ordered Hf<sub>0.5</sub>Zr<sub>0.5</sub>O<sub>2</sub> (space group Pc, No. 7), complex of scandium substituting for hafnium and scandium substituting for hafnium, polar orthorhombic phase, Hf and Zr in alternate (001) planes, charge -1, spin 1/2, about C1 symmetry, nucleus: Sc with 7 O at 2.11 to 2.31 Å, part of the defect, 2.15 Å from the atom with the most spin by HSE06 hybrid DFT (remark: transition-metal guests' couplings missed their lab check; this charge is never the stable one) => isotropic component of the ⁴⁵Sc hyperfine interaction -16.1 MHz, axial anisotropic part b of the scandium-45 hyperfine tensor (A∥ = a + 2b) -0.30 MHz
AlN, complex of scandium substituting for aluminum and a nitrogen vacancy, charge -2, spin 1/2, about C1 symmetry, nucleus: Sc with 3 N at 2.13 to 2.18 Å, part of the defect and with the most spin by r2SCAN on HSE06 geometries (remark: transition-metal guests' couplings missed their lab check; the orbital term is left out, and may be large) => isotropic component of the ⁴⁵Sc hyperfine interaction 79.8 MHz, axial anisotropic part b of the scandium-45 hyperfine tensor (A∥ = a + 2b) 28.5 MHz